Simulation summary

KLi$_2$PS$_4$ (space group No. 121) by DFT-PBEsol → ε$_s$ 7.4
CaAl2B2O7 (space group R32) by DFT-PBEsol → ε$_s$ 5.4